First-principles data

LDA run on TiVRuSn [F-43m] finished: density of states within about 0.2 eV of the Fermi level = 0.532 states/eV per atom, mean Fermi velocity = 2.043 10⁵ m/s, spin polarisation near the Fermi level = -16.91 %, largest spin moment on one atom = 2.065 μB
MS-PBEl run on AlRh5 [#123], (1 0 1) facet, 10.6 Å thin film finished: density of states within about 0.2 eV of the Fermi level = 1.160 states/eV per atom
PBEsol run on Pd3As2 [#72], (0 1 0) facet, 20.5 Å thin film finished: density of states within about 0.2 eV of the Fermi level = 0.378 states/eV per atom
r2SCAN+SOC run on ZnHf2N [#166], (11-20) facet, 6.4 Å thin film finished: density of states within about 0.2 eV of the Fermi level = 0.626 states/eV per atom
HISS run on Ag7Cu2 [P-3m1] finished: density of states within about 0.2 eV of the Fermi level = 0.222 states/eV per atom
vdW-DF3-opt1 run on Au5Ta [#12], (1 0 0) facet, 17.9 Å thin film finished: density of states within about 0.2 eV of the Fermi level = 0.467 states/eV per atom
SCAN+rVV10 run on InPt2Sc [#123] finished: density of states within about 0.2 eV of the Fermi level = 0.394 states/eV per atom, mean Fermi velocity = 6.323 10⁵ m/s
r2SCAN+SOC run on SrAg2Zn [R-3m], (11-20) surface, 9.1 Å film finished: density of states within about 0.2 eV of the Fermi level = 0.365 states/eV per atom
optB88-vdW run on AgW6 [#12], (1 0 0) facet, 9.4 Å thin film finished: density of states within about 0.2 eV of the Fermi level = 0.757 states/eV per atom
LDA run on ordered ZrIn0.5Al0.5 [#119], (1 0 0) facet, 10.4 Å thin film finished: density of states within about 0.2 eV of the Fermi level = 0.856 states/eV per atom
PBEsol run on Pd3Fe [#166], (11-20) facet, 4.1 Å thin film finished: density of states within about 0.2 eV of the Fermi level = 0.991 states/eV per atom, spin polarisation near the Fermi level = -39.10 %, largest spin moment on one atom = 3.104 μB
HSE06 run on YMg2As2, film with its surfaces parallel to the (11-20) planes, approximately 11 Å thick, indexed in the ordered unit cell, with Al on the outermost Mg sites finished: density of states within about 0.2 eV of the Fermi level = 0.190 states/eV per atom
PBEsol run on La5BaSb6 [#12], (0 1 0) facet, 20.8 Å thin film (remark: doubtful: the cells may differ in a second way, such as a distortion that only some of them made, so their differences needn't come from the stated change) finished: density of states within about 0.2 eV of the Fermi level = 0.283 states/eV per atom
HSE06 run on FeCo4Pt [P6/mmm], (10-10) surface, 3.5 Å film (remark: doubtful: the cells may be in different spin or electronic states, so their differences needn't come from the stated change) finished: density of states within about 0.2 eV of the Fermi level = 0.179 states/eV per atom, spin polarisation near the Fermi level = 48.05 %, largest spin moment on one atom = 3.289 μB
HSEsol run on ScPtIn2 [Cmcm] finished: density of states within about 0.2 eV of the Fermi level = 0.343 states/eV per atom
r2SCAN+D3(BJ)-ATM run on La6NbO12 [R-3], (10-11) surface, 13.2 Å film finished: density of states within about 0.2 eV of the Fermi level = 0.450 states/eV per atom